Simulation summary

| Crystal | Space group | Case | Functional | Remark | Result |
|---|---|---|---|---|---|
| monoclinic Zn2WO4 (zinc tungsten oxide) | C2/c | (0 0 1) facet, 4.3 Å thick | DFT-r2SCAN | - | average nearest-neighbor distance 1.876 angstrom; film thickness (nucleus to nucleus) 2.960 angstrom; smallest interatomic separation 1.753 angstrom |
| tetragonal Zr-Ni-In compound ZrNi2In5 | I4/mmm | (1 0 0) facet, 4.3 Å thick | DFT-r2SCAN | - | average nearest-neighbor distance 2.655 angstrom; film thickness (nucleus to nucleus) 3.014 angstrom; smallest interatomic separation 2.537 angstrom |
| tetragonal Rh-Pt-Zn compound RhPt2Zn3 | P4/mmm | (1 1 0) facet, 10.7 Å thick | DFT-r2SCAN | - | average nearest-neighbor distance 2.576 angstrom; film thickness (nucleus to nucleus) 8.902 angstrom; smallest interatomic separation 2.532 angstrom |
| BaAs3 | P21/c | (110) surface, 9.9 Å film | DFT-r2SCAN | - | average nearest-neighbor distance 2.650 angstrom; film thickness (nucleus to nucleus) 8.339 angstrom; smallest interatomic separation 2.405 angstrom |
| monoclinic AsSe2 | C2 | freestanding sheet, 2 ML | HSE06+D3 | - | average nearest-neighbor distance 2.363 angstrom; thickness between the outermost atoms 8.301 angstrom; average interlayer spacing 5.322 angstrom |
| CoNiGe2 | Pmn21 | (010) surface, 10.6 Å film | DFT-r2SCAN | - | average nearest-neighbor distance 2.331 angstrom; film thickness (nucleus to nucleus) 9.662 angstrom; smallest interatomic separation 2.317 angstrom |
| Cr8Ru | I4/mmm | (110) surface, 6.0 Å film | DFT-PBEsol | doubtful | average nearest-neighbor distance 2.413 angstrom; film thickness (nucleus to nucleus) 4.179 angstrom; smallest interatomic separation 2.390 angstrom |
| tetragonal Rh-Cu-Al compound Rh4CuAl5 | P4/mmm | (1 1 0) facet, 8.4 Å thick | DFT-r2SCAN | - | average nearest-neighbor distance 2.521 angstrom; film thickness (nucleus to nucleus) 6.421 angstrom; smallest interatomic separation 2.456 angstrom |
| MoRuAl4 | Cmmm | (010) surface, 16.9 Å film | DFT-PBEsol | - | average nearest-neighbor distance 2.581 angstrom; film thickness (nucleus to nucleus) 15.24 angstrom; smallest interatomic separation 2.532 angstrom |
| monoclinic Zr2TaSe6 (zirconium tantalum selenide) | C2/m | freestanding sheet, 2 ML | r²SCAN+D3(BJ) | - | average nearest-neighbor distance 2.633 angstrom; thickness between the outermost atoms 9.605 angstrom; average interlayer spacing 6.355 angstrom |
| CaTi2Ir2 | I4/mmm | (100) surface, 6.3 Å film | DFT-r2SCAN | - | average nearest-neighbor distance 2.589 angstrom; film thickness (nucleus to nucleus) 4.144 angstrom; smallest interatomic separation 2.395 angstrom |
| Mg-Y-Cu compound Mg3YCu3 | - | thin (0001)-oriented layer, thickness t ≈ 9 Å (ordered-cell indices), Zn substitution at the outermost Mg sites | DFT-PBEsol | - | average nearest-neighbor distance 2.570 angstrom; thickness between the outermost atoms 6.216 angstrom; substituent–host NN distance in the slab 2.473 angstrom |